crystal & symmetry & case & functional & remark & result \\
\hline
UMn$_{4}$P$_{2}$ & P4$_{2}$/mnm & - & MACE-MPA-0 (machine-learned potential) & - & volume per atom 13 Å³/atom \\
CrPtPdNi & F222 & tungsten dopant on a chromium site, 1 in 8 & PBEsol+DMFT & - & max. long-lived d moment (PM state) 3.420 μ_B; maximum instantaneous local moment of a d shell 3.682 μ_B \\
Ga$_{4}$Al$_{4}$As$_{7}$Sb & Cm & neutral vacancy on the aluminum sublattice (site 4 of 4), 32-atom cell, from the pure elements & PBEsol & doubtful & defect formation enthalpy ΔH$_{f}$ 3.4 eV \\
Zr3AlC2 MAX phase & P63/mmc & Au substituting for Zr (6-fold site), 1 in 24 & r²SCAN & - & DOS within ~0.4 eV of E$_{F}$ 0.335 states/eV per atom \\